Calculated properties

Compound	Case	Method	Remark	Zero-point correction to the energy of the molecule beside the bond before it reacts (relative to the free gas and the empty glass) [eV]
amorphous SnO$_{2}$ network	reaction Sn-O + H2 → Sn-H + H-O of one molecule with one Sn-O bond, attack on the Sn of an SnO5 unit at one 2.05 Å bond chosen for a low saddle point, leaving O shared by 3 Sn at 102° and 131° to that bond	r2SCAN+rVV10	a learned potential made the glass; other bonds change too	0.17